DFT results

crystal, space group, method, result, measured
Lu6YIn5O18, Cm, r2SCANh, theoretical E_gap 3.33 eV, -
KLiSi2O5, P21, hybrid DFT (HSE06), theoretical direct gap E_g^dir 6.72 eV, -
ScNb3C4, Cmmm, DFT (r2SCAN), elongation of the crystal's equilibrium form 1.03; flatness of the equilibrium crystal shape 1.01; area-weighted mean surface energy from the Wulff construction 1.544 J m⁻²; formation energy of a 5 nm nanoparticle -0.566 eV atom⁻¹; particle sphericity from the Wulff construction 0.81, -
Pr3Si2S8Br, C2/c, r2SCAN+rVV10, density 4.10 g/cm3; energy above the convex hull of competing phases -26 meV atom⁻¹, "density 4.168 g/cm³ (single crystal, X-ray density)"